DFT results

compound	symmetry	functional	electrical resistivity of a square nanowire 8 nm wide at 300 K (r2SCAN) [μΩ-cm]
Th2PPo	R-3m, #166	r²SCAN	34.6
YNiAl4	Cmcm	r²SCAN	23.3
Li2ZnAl	F-43m, #216	r²SCAN	17.7
Ti2PdSb3	P-4m2, #115	r²SCAN	60.4
ThIrGa	P-62m	r²SCAN	53.0
YbSnGe	Cmcm	r²SCAN	26.4
Rh2IrZnAl2	P4/mmm, #123	r²SCAN	18.6
L21 Cu2HfAl	-	r²SCAN	22.5
CaMg2PdAg2	P-3m1, #164	r²SCAN	24.6
ThIr2Be2	I4/mmm, #139	r²SCAN	19.2
PdBe4Zn	F-43m, #216	r²SCAN	36.6
Ni3Zn5	P4/mmm	r²SCAN	13.8